Calculated properties

[r2SCAN+rVV10] Tl2CuPdCl6 in P2_1/m, no. 11: magnetic moment = 0.00 μB/atom
[DFT (r2SCAN)] AgSO4 in Ibam, no. 72: magnetic moment = 0.00 μB/atom